Computed values

compound & system & functional & remark & activation energy from the adsorbed reactant [eV] & E$_{TS}$ relative to the gas-phase reactant [eV] & ΔE$_{a}$,app (covered − clean), with gas-phase reference states [eV] \\
\hline
reaction RhCp(CO)2* → Rh(cyclo[CCHCHCHCH])(CO)2* + H* on Rh(111) precovered with 5.7 NH per nm² & supercell area of 1.57 nm² & r²SCAN+rVV10//rev-vdW-DF2 & the same calculation in rev-vdW-DF2 missed its lab check on clean surfaces' barriers; the slab's lower magnetic state isn't used & 1.23 & -1.70 & 1.50 \\